## clean W(110), reaction SiH2(NEt2)2 → SiH(NEt2)2* + H* (SiH2(NEt2)2 = bis(diethylamino)silane) at a full inhibitor layer of butanethiol (bound by BuSH → C4H9* + S* + ½ H2; 2.7 per nm²), less one molecule per cell,, 1.48 nm² supercell
r²SCAN+rVV10 results
remark: an unconfirmed saddle
QTAIM charge of the reacting W atom at the transition state: 0.14 e
QTAIM charge of the reacting Si atom at the transition state: 1.89 e
QTAIM charge of the reacting H atom at the transition state: -0.39 e